Benchmark for thiospinel MnSc2S4

Density
- lab: 3.03 g/cm³ (spinel)
- calculated, DFT (PBE): 3.04 g/cm³
- calculated, DFT (r2SCAN): 3.04 g/cm³
- calculated, r²SCAN+rVV10: 3.07 g/cm³